{"formula": "GeSbAsSe5", "sg": "Pna21", "xc": "r²SCAN+rVV10", "computed least direct gap [eV]": 0.88}
{"formula": "orthorhombic Fe4OTe5", "sg": "Pmc21, no. 26", "xc": "HSE", "computed least direct gap [eV]": 1.05, "computed band gap with spin-orbit coupling [eV]": 1.01}
{"formula": "tetragonal TiY2BaO6", "sg": "P42/n, no. 86", "xc": "r²SCAN", "computed least direct gap [eV]": 3.44}
{"formula": "triclinic NbLaSe4", "sg": "P-1, no. 2", "xc": "r²SCAN+rVV10", "computed least direct gap [eV]": 0.16}
{"formula": "LiBa3RuMoO9", "sg": "P-3m1", "xc": "r²SCAN+U+rVV10", "computed least direct gap [eV]": 1.55}
{"formula": "monoclinic Zr2InCd2Na5O10", "sg": "C2, no. 5", "xc": "HSE", "computed least direct gap [eV]": 4.03, "density [g/cm³]": 5.22, "energy above competing phases [meV/atom]": 32}
{"formula": "triclinic Mo5S16", "sg": "P1, no. 1", "xc": "HSE", "computed least direct gap [eV]": 2.06, "computed band gap with spin-orbit coupling [eV]": 1.93}
{"formula": "tetragonal RaTe3", "sg": "P42/ncm, no. 138", "xc": "HSE", "computed least direct gap [eV]": 1.33, "computed band gap with spin-orbit coupling [eV]": 1.11}
{"formula": "monoclinic MoGa2O6", "sg": "C2, no. 5", "xc": "r²SCAN", "computed least direct gap [eV]": 2.20}
{"formula": "orthorhombic AuNO3", "sg": "Cmcm, no. 63", "xc": "HSE", "computed least direct gap [eV]": 1.91, "computed band gap with spin-orbit coupling [eV]": 1.78}
{"formula": "orthorhombic TiGeO4", "sg": "Cmmm, no. 65", "xc": "r²SCAN", "computed least direct gap [eV]": 1.71}
{"formula": "triclinic GeNbSbO5", "sg": "P1, no. 1", "xc": "r²SCAN+rVV10", "computed least direct gap [eV]": 0.09}
{"formula": "alpha-AlAsO4", "xc": "HSE", "computed least direct gap [eV]": 6.35}
{"formula": "trigonal CoBa4O4S", "sg": "P3m1, no. 156", "xc": "HSE", "computed least direct gap [eV]": 2.92}
{"formula": "cubic NbAgF6", "sg": "Fm-3m, no. 225", "xc": "HSE", "computed least direct gap [eV]": 4.53}
{"formula": "triclinic WS4", "sg": "P-1, no. 2", "xc": "r²SCAN+rVV10", "computed least direct gap [eV]": 0.99}
{"formula": "In12P10S3", "sg": "Cc", "xc": "HSE", "computed least direct gap [eV]": 1.54}
{"formula": "tetragonal InSr2O3I", "sg": "P4/nmm, no. 129", "xc": "HSE", "computed least direct gap [eV]": 3.47}
{"formula": "trigonal InZn2AgSe4", "sg": "P3m1, no. 156", "xc": "r²SCAN+rVV10", "computed least direct gap [eV]": 0.98}
{"formula": "monoclinic PdGd4O7", "sg": "C2/m, no. 12", "xc": "HSE", "computed least direct gap [eV]": 2.68}
{"formula": "monoclinic InAgS2", "sg": "Cm, no. 8", "measured": "InAgS2 (chalcopyrite, I-42d): band gap 1.9 eV (298 K, low-temperature form)", "xc": "r²SCAN", "computed least direct gap [eV]": 1.39}
{"formula": "Ta2W2O9", "sg": "C2/m", "xc": "r²SCAN+U", "computed least direct gap [eV]": 1.28}
{"formula": "SrLa2NiTe5", "sg": "Cm", "xc": "r²SCAN", "computed least direct gap [eV]": 0.48}
{"formula": "keutschite (Cu2AgAsS4)", "xc": "HSE", "computed least direct gap [eV]": 1.23}
{"formula": "tetragonal TiSr2SiO6", "sg": "I41/amd, no. 141", "xc": "HSE", "computed least direct gap [eV]": 3.51, "computed band gap with spin-orbit coupling [eV]": 3.50}
{"formula": "monoclinic TiSbCO5", "sg": "C2/m, no. 12", "xc": "r²SCAN+U+rVV10", "computed least direct gap [eV]": 2.31}
{"formula": "trigonal Ti4Fe7O18", "sg": "P3, no. 143", "xc": "r²SCAN+U", "computed least direct gap [eV]": 1.01}
{"formula": "monoclinic ZrLa2CaSe6", "sg": "P21/c, no. 14", "xc": "r²SCAN", "computed least direct gap [eV]": 1.68}
{"formula": "monoclinic MoMg3N4", "sg": "P2/c, no. 13", "xc": "r²SCAN", "computed least direct gap [eV]": 1.50}
{"formula": "orthorhombic Re4Al6La6Sr6Ba3O35", "sg": "Immm, no. 71", "xc": "HSE", "computed least direct gap [eV]": 2.66}
{"formula": "triclinic AgInO5As", "sg": "P-1, no. 2", "xc": "HSE06+D3", "computed least direct gap [eV]": 2.27, "density [g/cm³]": 6.11}
{"formula": "monoclinic MnBiO2F", "sg": "Cm, no. 8", "xc": "HSE", "computed least direct gap [eV]": 2.22}